Simulation summary

- Ti3Ni3CdSi2 (space group Amm2): PBEsol mean distance from Si to its 12 nearest neighbours 2.693 Å